First-principles data

Li2HgGeS3Se (Cc) | HSE06 | energy relative to the Cm ordering: 8.548 meV per atom
monoclinic ZnN6 (C2), under biaxial strain of -3% in the (001) plane, other dimensions fixed | DD-r²SCANH | calculated E_g (direct): 6.554 eV
Si2H2Cl4 (P21/c) | LAK (remark: doubtful) | average electron effective mass: 1.86 m0
tetragonal WMo2Pt2 (I4mm) | WC (remark: doubtful: it includes the strain energy of another functional's geometry) | formation energy per atom: -0.1 eV per atom